Simulation summary

C10H18Cl2CoN6 (P-1) by r²SCAN+rVV10 → mean Bader atomic volume of cobalt 12.4 Å3, mean Bader atomic volume of carbon 9.3 Å3, mean Bader atomic volume of nitrogen 13.3 Å3, mean Bader atomic volume of hydrogen 5.6 Å3, mean Bader atomic volume of chlorine 32.5 Å3
intermetallic Ba3Ir4Ga4 (I-43m) by r2SCAN meta-GGA → zz component of the Ba electric-field-gradient tensor in its principal axis system -17.2 ×10²¹ V/m², EFG asymmetry parameter η at the Ba site 0.00, size of the Ba NMR quadrupolar coupling CQ 98.0 MHz, position of the highest-frequency peak in the barium NQR spectrum 49.0 MHz, zz component of the Ga electric-field-gradient tensor in its principal axis system -11.5 ×10²¹ V/m², EFG asymmetry parameter η at the Ga site 0.00
ordered Mg0.5Cd0.5In2S4 (R3m) by r2SCAN meta-GGA → valence-band separation Ev1 − Ev2 0.00 eV
calcium platinum copper silicide (Ca2Pt3CuSi4) (P-4m2) by r2SCAN meta-GGA → interband imaginary permittivity ε″ at 0.5 eV 76, interband imaginary permittivity ε″ at 0.75 eV 55, interband imaginary permittivity ε″ at 1 eV 37, interband imaginary permittivity ε″ at 1.25 eV 24, interband imaginary permittivity ε″ at 1.5 eV 22, interband imaginary permittivity ε″ at 2 eV 11